We ran transition-state theory on r2SCAN+rVV10 on tris(acetylacetonato)iridium adsorbed on bare TiN(100) (1.78 nm² cell, gas at 10 Pa) (remark: not checked against measurements; the adsorbed molecule has a nearly broken bond) and found that its log10 θ$_{mol}$,eq (fractional, non-reactive) at 250 °C is 0.0.
We ran optB88-vdW//r2SCAN+rVV10 on the reaction [C5H9O2]* + HfCl4 → Cl* + [C5H9O2]HfCl3* at a full inhibitor layer of pivalic acid (bound by tBuCOOH + OH* → C5H9O2* + H2O; 3.3 per nm²) on amorphous HfO$_{2}$ with 6.7 OH/nm² (lateral cell area: 1.19 nm²) (remark: not checked against measurements; one patch of a glass that a learned potential made) and found that its ΔE$_{rxn}$ (separated reactants → adsorbed products) is -1.32 eV.